Simulation summary

formula & symmetry & case & method & remark & surface energy γ [J/m^2] \\
\hline
tetragonal In4GeS3 & No. 139 & (100) facet, 13.9 Å film & HSE06 & doubtful: it includes the strain energy of another functional's geometry & 0.29 \\
TiTaNbMo6 & Fmm2 & (010) surface, 13.3 Å film & r²SCAN & - & 2.95 \\